Within r2SCAN on r2SCAN+rVV10 geometries, one CH4 molecule in vitreous TiSi₂O₆ (at one cell's bottleneck, in a ring of 2 Ti, 5 Si and 7 O atoms, centred 1.8 Å from the nearest atom of the undisturbed glass, closest contact H to O 1.99 Å) (remark: not checked against measurements; a learned potential made the glass; bonds of the glass change; a lower path may be missing) is found to have a permeation barrier (highest point on the lowest-barrier path through the glass, relative to the free gas) of 1.73 eV and an activation energy for diffusion, from the most stable site to the top of the easiest path through the glass of 1.78 eV.